Computed values

Within r2SCAN meta-GGA, BaCo2Al9 (P6/mmm) is found to have a net magnetic moment of 0.00 μB per atom.